DFT results

monoclinic YMg₇C₈N₁₆ (#12), intermediate pair configuration by SevenNet-0 (machine-learned potential) => defect–defect interaction energy (negative if attractive) 0.247 eV
tetragonal RuCo₂Al₃ (#123), (110) surface, d_slab = 4.1 Å by r2SCAN (remark: doubtful: the cells may be in different spin or electronic states, so their differences needn't come from the stated change) => WF 4.65 eV
Hf2TaSe6, neutral Se vacancy (next to 3 Hf) in a sheet, 27-atom cell by r2SCAN (remark: doubtful) => WF 4.98 eV
Sb4AsTe7 (P-3m1) by LDA => density of states N(E) averaged over approximately EF ± 0.4 eV 0.377 states/eV per atom
monoclinic Ti₈MnWCo₂ (#12) by MACE-MPA-0 (machine-learned potential) => V/N 14.8 Å³ per atom
β-tungsten by r2SCAN (remark: doubtful) => density of states N(E) averaged over approximately EF ± 0.4 eV 0.358 states/eV per atom
Ba6SiGeO2 (I-42m) by SG4 => V/N 29.6 Å³ per atom
cubic SrYAl₄ (#216), neutral Sr monovacancy, supercell size: 24 atoms, reference: pure elements by PET-OMAD-S (machine-learned potential) => ΔEf 1.76 eV
tetragonal MgZr₂Ir₃ (#123) by PBEsol => frequency of the lowest Γ-point optical mode (negative values denote imaginary frequencies) 82.80 cm⁻¹
monoclinic Sc₅GeTe₅ (#12) by PET-MAD-S 1.6 (machine-learned potential) => ΔHf -1.36 eV atom⁻¹
hexagonal YAgSn (#186) by HSE06 => computed E_gap 0.00 eV
cubic LaYOs₄ (#216), Lu-on-Y substitution, substitution level 1/4 by r²SCAN+D3(BJ)-ATM+SOC => substitutional energy -0.05 eV